Computed values

Crystal  Space group  Functional  Remark  Energy of mixing from AsP3 and SbP3 in the R3m structure [meV/atom]
rhombohedral SbAs3P12  R3m, no. 160  r2SCAN+D3(BJ)  doubtful: it includes the strain energy of another functional's geometry  3.875